Computed values

AgPdO₂ (Pmmm) / DFT-r2SCAN (remark: doubtful: two programs disagree under PBEsol) / mean distance from the Pd site to its 4 nearest neighbours 2.009 Å